DFT results

Al4In2P5Sb (space group P3m1) / PET-MAD-S 1.6 (machine-learned potential) / isotropic shear modulus μ (Hill approximation) 36.17 GPa / modulus of elasticity (Hill average) 92.41 GPa / second-order elastic constant C11 122.9 GPa / second-order elastic constant C12 45.59 GPa / second-order elastic constant C13 36.39 GPa / second-order elastic constant C33 139.9 GPa